With HSE06, we obtain for H_i–Ga_Si in 4H-SiC [P63mc] (4H polytype, charge -1, spin 1/2, on the quasi-cubic site of Si, about Cs symmetry, nucleus: Si with 4 C at 1.89 to 1.91 Å and 1 H at 2.00 Å, 2.0 Å from the atom with the most spin) (remark: this charge is never the stable one; the isotropic part lacks core polarization) an isotropic ²⁹Si hyperfine coupling a of -34.1 MHz and an axial ²⁹Si hyperfine coupling b (A∥ = a + 2b) of 0.54 MHz.

Calculations on Se_Si–Pt_Si in c-Si (charge +1, spin 1/2, about C1 symmetry, nucleus: Si with 1 Pt at 2.32 Å and 3 Si at 2.33 to 2.41 Å, 2.32 Å from the atom with the most spin) with PBEsol on HSE06 geometries (remark: sensitive to the k-mesh; rough, as it's sensitive to the k-mesh; the isotropic part lacks core polarization) yield an isotropic ²⁹Si hyperfine coupling a of -25.3 MHz and an axial ²⁹Si hyperfine coupling b (A∥ = a + 2b) of -5.24 MHz.